Simulation summary

Ag₄Cd₂Si₂SeSTe₆ in P1 by PBEsol → ΔH_mix relative to Ag₂CdSiSTe₃ (P1) and Ag₂CdSiSeTe₃ (P1) -2.756 meV/atom